At the rev-vdW-DF2 level, the reaction Ru(C6H6)(chd)* → Ru(C6H6)* + chd* on Ru(10-15) precovered with 5.9 CO per nm² (1.69 nm² cell, chd: 1,3-cyclohexadiene) (remark: the barrier may be too high, as the path starts above the reactants' lowest state; DFT didn't follow the whole path) shows a TS Ru···C distance (bond cleavage) of 2.16 Å, a transition-state imaginary-mode wavenumber with immobile slab atoms, sign dropped of 96 cm-1, a net atomic Bader charges summed over the adsorbate in the transition state of -0.19 e and a ZPVE correction to the forward barrier height of -0.07 eV.